Formula & Space group & Method & Remark & Lowest optical phonon at the zone centre (negative if imaginary) [cm⁻¹] \\
\hline
HgCu2SiS2Se2 & Fmm2 & PBEsol & - & 32.92 \\
TlBeCl3 & C2/m & PBEsol & - & 27.23 \\
CoPS & P21/c & PET-OMat-S (machine-learned potential) & - & 168.5 \\
Cr2Zr2HfN5 & C2/m & PET-OMat-S (machine-learned potential) & - & 112.8 \\
PtCo2W & I-4m2 & SevenNet-l3i5 (machine-learned potential) & - & 63.33 \\
Ga2SSeTe & Cm & PBEsol & - & 45.64 \\
TaMoFe4 & P-3m1 & EAM (force field) & - & 94.66 \\
BiAgAuSe3 & P21/m & PBEsol & - & 16.95 \\
AuNb2Ta3 & P4/mmm & PET-OMAD-S (machine-learned potential) & - & 63.34 \\
MgHgTe2 & I-42d & PBEsol & - & 25.54 \\
ordered InP0.8Sb0.2 & Cm & PBEsol & - & 39.79 \\
AlAg4 & I4/m & EAM (force field) & - & 100.8 \\
Al2Cu2Ag3 & R3m & EAM (force field) & - & 36.10 \\
Fe3B4 & Immm & PBEsol & - & 147.8 \\
Ni3PtSc4 & R-3m & PBEsol & - & 72.23 \\
NiLaGeN & P4/nmm & MACE-MPA-0 (machine-learned potential) & - & 69.35 \\
MgLaAgIn & F-43m & PET-MAD-S 1.6 (machine-learned potential) & - & 67.01 \\
GaPtZr4 & P4/mcc & PET-OMat-S (machine-learned potential) & - & 76.12 \\
Zr3Ag5 & P4/mmm & PET-MAD-S 1.6 (machine-learned potential) & doubtful: it relaxed to a cell whose proportions differ from the given one's by over 8% & 62.55 \\
AuKS3 & C2/c & PBEsol & - & 20.23 \\
LiAg3Cl4 & I-42m & MACE-MPA-0+D3(BJ) (machine-learned potential) & - & 24.32 \\
ZnPd2Fe & P4/mmm & SevenNet-l3i5 (machine-learned potential) & - & 81.35 \\
GaNiZr4 & P4/mcc & PBEsol & - & 91.67 \\
MgHg2Te3 & Cc & PET-OMat-S+D3(BJ) (machine-learned potential) & - & 14.25 \\